At the HSE06 on r2SCAN geometries level, an O atom (bonded to 2 In and 1 Zn; to 2 In, 1 Ga and 1 Zn without the defect; 3.53 Å from the defect) at an O vacancy holding two H (charge +2; as one H on metal and a hydroxyl; the missing O was bonded to 2 In and 2 Zn; nearest metals Zn at 1.9 Å, Zn at 2.0 Å, In at 2.3 Å, In at 2.7 Å and Ga at 3.5 Å) in InGaZnO4 (amorphous, low density, 5.24 g/cm³) (remark: such values missed their lab check; a learned potential made the glass) shows a NQCC C_Q for ¹⁷O of 4.91 MHz.